Calculations on MgZn4Se4Te [Imm2] with DFT (PBEsol) yield an electron effective mass of 0.10 m_0.